First-principles data

Al<sub>2</sub>Ni<sub>7</sub>Ge<sub>2</sub> (space group P-6m2) by PBE => atomic volume 12 Å^3/atom